{"formula": "Sn7Ge4C", "sg": "P3m1", "xc": "DFT-HSE06", "remark": "doubtful: it includes the strain energy of another functional's geometry", "formation energy [eV/atom]": 0.43}